Simulation summary

Task: estimate the r2SCAN+rVV10 result for Cs4USe4 (I-42m).
Answer: net moment 0.22 μB per atom